DFT results

ωB97M-V//ωB97X-D3(BJ) gives the SiCl⁻ + CF3 dissociation channel of gas-phase Si(CF3)Cl⁻ (remark: not checked against measurements) a dissociation energy at 0 K of 3.59 eV. DFT-r2SCAN gives diffusion of the Ni vacancy along the Σ5 (310)[001] symmetric tilt grain boundary in CsCl-type NiAl (remark: not checked against measurements) a defect segregation energy, E_seg, from the NiAl bulk to the boundary (negative for attraction) of -0.07 eV. rev-vdW-DF2 predicts that Al(CH3)2F adsorbed on Mo(110) (remark: this method missed its lab check; a pose with a barely broken bond is lower; some starts fell apart, so it may be short-lived) has a ΔE_ads (negative for stable adsorption) of -1.75 eV and a formation energy ΔEf with respect to solid aluminum and gaseous CH4, HF and H2 of -1.84 eV. rev-vdW-DF2 gives antiparallel BL ZrSe2 in the AbC AcB → AbC BaC sliding transition (with -4% biaxial strain applied, stacking notation starts at the bottom, capitals mark anions) (remark: not checked against measurements; rough, as the gap is nearly or fully closed) a change in electrostatic potential difference across the slab (vacuum above minus vacuum below) of -44.9 mV and a half the magnitude of the change in 2D out-of-plane polarization on switching of 0.199 pC/m. RPBE predicts that Ag impurity at the fcc-Cu Σ13(320)[001] STGB (1 solute atom per 0.69 nm²) (remark: the same calculation in r2SCAN missed its lab check) has an energy change on moving the solute from a substitutional site in bulk Cu to the most stable segregation site of -0.56 eV. DFT-r2SCAN predicts that an O atom (bonded to 1 In, 1 Ga and 2 Zn; 3.38 Å from the defect) at an O vacancy holding two H (charge 0; as two H on metals; the missing O was bonded to 2 In, 1 Ga and 1 Zn; nearest metals Ga at 1.7 Å, Zn at 2.1 Å, In at 2.5 Å, In at 2.8 Å and Ga at 2.9 Å) in a-InGaZnO4 at a low density of 5.53 g/cm³ (remark: not checked against measurements; a learned potential made the glass; with the core hole its sign may differ) has an O 1s binding energy shift without final-state effects, relative to the O average in the defect-free film of -0.10 eV and an initial-state O 1s core-level shift (CLS) from the same atom's binding energy in the pristine structure of -0.29 eV. DFT-r2SCAN gives [100](001) slip in moly disilicide [No. 139] (interplanar spacing 1.33 Å at the slip plane) (remark: not checked against measurements) an unstable stacking energy, atoms relaxed only perpendicular to the fault plane of 3153 mJ/m², a fraction of the full slip at which the generalized stacking fault energy peaks, relaxed only along the normal of 0.5 and an ideal shear strength (atoms relaxed only normal to the slip plane) of 32.97 GPa. HSE06 on r2SCAN geometries predicts that a Zn atom (bonded to 4 O; 2.84 Å from the defect) at interstitial H (charge -1; as a hydroxyl; nearest metals In at 2.5 Å, In at 2.7 Å, Zn at 2.8 Å, Zn at 2.8 Å and In at 2.9 Å) in In-Ga-Zn oxide (amorphous, 2:1:1 metal atomic ratio) (remark: such values missed their lab check; a learned potential made the glass; the structure isn't a minimum in HSE06; metals trap two of the electrons, and in HSE06 such forms are almost never as stable as charge +1; includes a lasting rearrangement of the glass) has a ⁶⁷Zn C_Q of 32.1 MHz. r2SCAN+rVV10 gives the reaction Hf(NMe2)4 → Hf(NMe2)3* + NMe2* (Hf(NMe2)4 = tetrakis(dimethylamido)hafnium) at a full inhibitor layer of thiophene (bound by thiophene → C4H4S*; 2.7 per nm²) on bare (110) face of tungsten (in-plane cell area 1.48 nm²) a r‡(Hf–N) for the reacting atoms of 3.07 Å and a r‡(N–W) for the reacting atoms of 2.11 Å. r2SCAN + spin-orbit coupling + Boltzmann transport with a constant mean free path predicts that LiCaSn [No. 187] (relaxed using the r2SCAN functional) (remark: the same calculation in r2SCAN missed its lab check) has an apparent carrier density 1/(e·abs(⟨RH⟩)) at 295 K of 0.406 ×10²² cm⁻³ and a Hall mobility per nm of mean free path at 295 K of 4.16 cm2/V·s. r2SCAN + a Boltzmann size-effect model gives HfCo2Si2 [No. 139] (single-crystalline, (100) top surface, in-plane current with I ⟂ [010], specularity parameter p = 0 at all surfaces) (remark: not checked against measurements; its bulk resistivity comes from a calculation that missed its lab check) a line resistivity at 295 K (5 nm CD, aspect ratio 1) of 21.1 μΩ·cm, a line resistivity at 295 K (10 nm CD, aspect ratio 1) of 14.2 μΩ·cm and a line resistivity at 295 K (20 nm CD, aspect ratio 1) of 10.7 μΩ·cm. ωB97X-D3(BJ) predicts that gaseous SiF2Cl⁻ (singlet, anion of: chlorodifluorosilyl radical) has a Hirshfeld charge on Si of -0.03 e, a Hirshfeld charge on each F atom of -0.29 e and a Hirshfeld charge on Cl of -0.38 e. rev-vdW-DF2 predicts that adsorbed TiI3 on Si/Ti-terminated Ti5Si3(0001) (remark: this method missed its lab check) has a ΔE_ads (negative for stable adsorption) of -4.95 eV and an energy of formation from Ti(s), HI(g) and H2(g) of -7.34 eV. r2SCAN+rVV10 gives SiMe3(OEt) adsorbed on amorphous SiO2 with 4.1 F per nm² (associative (non-dissociative) adsorption at 0.69 nm⁻²) (remark: one small patch, and a learned potential made the glass; the surface is metastable, as it has a lower form) a shortest nonbonded H···Si distance between adsorbate H and surface Si of 2.90 Å. r2SCAN+rVV10 gives a vacuum-separated Hf0.5Zr0.5O2 (100) slab containing 6 cation planes and constructed from the antipolar orthorhombic structure (space group Pbca) (indices in the a, b, c = 10.0, 5.2, 5.1 Å setting, Hf/Zr alternating plane by plane, adsorbate-free) (remark: not checked against measurements) a cation layer 1–2 spacing (surface layer = 1, avg. of both sides) of 2.262 Å, a cation layer 2–3 spacing (surface layer = 1, avg. of both sides) of 2.704 Å and a cation layer 3–4 spacing (surface layer = 1, avg. of both sides) of 2.308 Å. r2SCAN+rVV10 gives polar orthorhombic (Pca21) Hf0.5Zr0.5O2 with Ga on 6.25% of the cation sites and compensating vacancies on 1.56% of the O sites ((111) film at -1% biaxial strain, one quasi-random Hf15Zr15Ga2O63 cell, uniform polarization reversal with the polar and spacer layers swapping roles) a mean distance moved by the anions relative to the cations of 0.471 Å and an average dynamical charge per anion along the switching path of -1.96 e. HISS + transition-state theory with r2SCAN prefactors predicts that H interstitial in amorphous In-Ga-Zn-O (In:Ga:Zn = 1:1:4) (156-atom cell, configuration 3) (remark: a learned potential made the glass; the activation energy is too high, to judge by measurements) has an activation energy Ea for diffusion of the defect with charge +1 between 100 and 400 °C of 1.21 eV and a lg(D0 / cm² s⁻¹), charge state +1, Arrhenius fit over 100–400 °C of -1.7. LC-ωPBE-D3(BJ)/SMD//B3LYP-D4 with no outer waters gives the aqueous half-reaction [MoOF3(OH)(H2O)]⁻ + H⁺ + e⁻ ⇌ [MoF3(OH)2(H2O)]⁻ (remark: the same calculation in ωB97M-V/SMD missed its lab check; the method's mean absolute error on like measurements is 0.44 V) a standard potential E° vs. SHE of -0.29 V. DFT-r2SCAN gives an O atom (bonded to 2 In and 2 Zn; 2.63 Å from the defect) at an O vacancy (charge +2; the missing O was bonded to 3 In and 1 Zn; nearest metals In at 2.1 Å, In at 2.2 Å, Zn at 2.4 Å, In at 2.8 Å and Zn at 3.5 Å) in In-Ga-Zn oxide (amorphous, 1:1:2 metal atomic ratio) (remark: not checked against measurements; a learned potential made the glass; includes a lasting rearrangement of the glass; without the cell's charged background, about 0.2 eV higher per unit of positive charge; with the core hole its sign may differ) an O 1s binding energy shift without final-state effects, relative to the O average in the defect-free film of 0.46 eV and an initial-state O 1s core-level shift (CLS) from the same atom's binding energy in the pristine structure of 0.22 eV. LDA on r2SCAN+rVV10 geometries gives the 180° domain wall on (11-20) in wurtzite Zn0.583Mg0.417O (the armchair inversion boundary, one random arrangement of 240 sites) (remark: not checked against measurements) a γDW of 200 mJ/m² and a mean domain-wall motion barrier (rigid planar wall, one step) of 136 mJ/m². PBE0-D3(BJ)/SMD//B3LYP-D4 with no outer waters and a literature proton hydration energy predicts that the aqueous half-reaction [Ce(SO4)2(H2O)5] + H2O + e⁻ ⇌ [Ce(SO4)2(H2O)6]⁻ (ligand, in any protonation state: sulfate) (remark: the same calculation in ωB97M-V/SMD missed its lab check; the method's mean absolute error on like measurements is 0.38 V) has a standard potential E° vs. SHE of 1.62 V. a collision-limit estimate on ωB97M(2)//PBE0-D3(BJ) gives the gas-phase reaction [AlH2Br]2 → 2 AlH2Br (remark: not checked against measurements) an upper bound on log10(k∞/s⁻¹) at 200 °C of 4.2, an upper bound on log10(k∞/s⁻¹) at 300 °C of 6.5 and an upper bound on log10(k∞/s⁻¹) at 400 °C of 8.1. ωB97M-V//r2SCAN+rVV10 gives HfCl4 adsorbed on single-layer WS2 without a substrate (associative (non-dissociative) adsorption at 0.72 nm⁻²) (remark: not checked against measurements) a binding energy to the surface (negative if bound) of -0.54 eV. ωB97M-V//ωB97X-D3(BJ) predicts that O⁻ formation from gas-phase InOI⁻ by neutral loss of InI (remark: not checked against measurements) has a dissociation energy at 0 K of 2.91 eV.